At the rev-vdW-DF2 level, RhAl(110) slab with Al/Rh termination carrying adsorbed Al(N(CH$_{3}$)$_{2}$) shows a closest Al(ads)–Rh(surf) contact of 2.44 Å, a nearest-neighbour distance from adsorbate Al to surface Al of 2.88 Å, an Al-N bond length of the adsorbed species of 1.78 Å and a C-N bond length of the adsorbed species of 1.45 Å.